Task: estimate the PET-OMat-S (machine-learned potential) result for the (100) CaRh$_{2}$Ge$_{2}$ surface (space group P4/nmm) (8.4 Å film).
Answer: surface formation energy 1.1 J m⁻²